Calculated properties

SCAN+rVV10 run on ScSbO4 in P21/c, (001) surface, 10.5 Å film finished: conduction band minimum below the vacuum level = 4.53 eV
LAK run on cadmium oxide in I4/m, (101) slab, t_film = 10.4 Å finished: conduction band minimum below the vacuum level = 4.75 eV
SCAN+rVV10 run on ytterbium(II) bromide in Pnnm, (001) slab, t_film = 10.6 Å (remark: 4f levels left out) finished: conduction band minimum below the vacuum level = 1.99 eV
HSE06 run on Pb6MgS7 in C2/m, (100) slab, t_film = 12.9 Å finished: conduction band minimum below the vacuum level = 2.98 eV
r2SCAN run on Hg3CdSe2Te2 in R3m, (11-20) slab, t_film = 4.5 Å finished: conduction band minimum below the vacuum level = 3.80 eV
BLYP run on InSb2Se in P-1, (100) slab, t_film = 8.0 Å finished: conduction band minimum below the vacuum level = 4.04 eV
PBEsol run on CoFCl, neutral missing Co atom in a sheet, periodic cell with 36 atoms finished: conduction band minimum below the vacuum level = 6.15 eV
r2SCAN+D3(BJ) run on CuC3NH4I in P-1, sheet, 1 layer finished: conduction band minimum below the vacuum level = 3.49 eV
PBEsol run on Ga2PAs, (010)-oriented film, ~14 Å thick ({11-20} of the parent hexagonal lattice), outermost As replaced by N finished: conduction band minimum below the vacuum level = 4.18 eV
rev-vdW-DF2 run on AsSeCl in P2_1/m, two-dimensional crystal, 1-layer-thick film finished: conduction band minimum below the vacuum level = 4.90 eV
r2SCAN run on SrGe2I6, neutral I vacancy (next to 1 Ge and 2 Sr) in a sheet, 27-atom cell (remark: doubtful) finished: conduction band minimum below the vacuum level = 3.77 eV
HISS run on Li3SbNi2O6 in C2/m, (010) slab, t_film = 13.4 Å finished: conduction band minimum below the vacuum level = 1.91 eV
PBEsol run on double perovskite NiMnSc2O6, (010) slab, t_film = 5.3 Å (remark: not the ground state) finished: conduction band minimum below the vacuum level = 4.93 eV
HSE06 run on RhAsS in P213, (001) surface, 14.4 Å film finished: conduction band minimum below the vacuum level = 4.52 eV
r2SCAN run on AgSbS in Pnma, (100) slab, t_film = 6.2 Å finished: conduction band minimum below the vacuum level = 4.34 eV
r2SCAN run on Cs3H2F in I4/mmm, (100) slab, t_film = 10.8 Å finished: conduction band minimum below the vacuum level = 0.60 eV
r2SCAN+D3(BJ)-ATM+SOC run on SnZrHf2S8 in C2/m, two-dimensional crystal, 1-layer-thick film finished: conduction band minimum below the vacuum level = 5.52 eV
r2SCAN+rVV10 run on Pb3SSeTe in C2/m, (100) slab, t_film = 6.5 Å finished: conduction band minimum below the vacuum level = 4.34 eV
HSEsol run on Pd2Se3 in Cmcm, two-dimensional crystal, thickness of 2 layers finished: conduction band minimum below the vacuum level = 4.36 eV
HSE06 run on GaAuSe2 in Pna2_1, (010) slab, t_film = 12.8 Å finished: conduction band minimum below the vacuum level = 3.64 eV
HISS run on K3OBr in P4/mbm, (100) slab, t_film = 10.9 Å finished: conduction band minimum below the vacuum level = 0.63 eV
r2SCAN run on KLi2As in Pmmn, (100) surface, 8.9 Å film finished: conduction band minimum below the vacuum level = 2.31 eV
HISS run on Mo2S2SeTe, P substituting for Se in a sheet, 1 in 6 (remark: doubtful) finished: conduction band minimum below the vacuum level = 4.78 eV
r2SCAN run on CaSnO3 in R-3, (10-11) surface, 4.5 Å film finished: conduction band minimum below the vacuum level = 1.79 eV